vdW-DF2 gives GeS2SnTe2 (space group P-3m1) a formation energy per atom of -0.1 eV per atom.
r²SCAN+rVV10 gives Mg2Pt9Ru (space group P4/mmm) a formation energy per atom of -0.4 eV per atom.
GGA-PBEsol gives As2HfSn2Zr (space group P4mm) a formation energy per atom of -0.6 eV per atom.
r²SCAN gives Mg2O12Pd2SeTe (space group C2) a formation energy per atom of -1.2 eV per atom.
GGA-PBEsol gives B2Bi5Ga2In (space group R3m) a formation energy per atom of 0.5 eV per atom.
r²SCAN+D3(BJ) predicts that AlGa3S4Cl4 (space group Cm) has a formation energy per atom of -1.2 eV per atom.
r²SCAN gives Sn2PtS6 (space group P-3m1) (remark: doubtful: it includes the strain energy of another functional's geometry) a formation energy per atom of -0.5 eV per atom.
SOGGA gives Cu2Ge2PBi3 (space group C2) (remark: doubtful: it includes the strain energy of another functional's geometry) a formation energy per atom of 0.2 eV per atom.
HSE predicts that C14 Cr2Ti (space group P63/mmc) has a formation energy per atom of 0.6 eV per atom.
r²SCAN predicts that La2Pb4Pt3Rh (space group P-4m2) has a formation energy per atom of -0.6 eV per atom.
r²SCAN gives Ag4MoTe4 (space group I-42m) a formation energy per atom of 0.0 eV per atom.
PET-OMat-S (machine-learned potential) gives In4PS4Sb3 (space group Cm) (remark: doubtful: it relaxed to a cell whose proportions differ from the given one's by over 8%) a formation energy per atom of -0.3 eV per atom.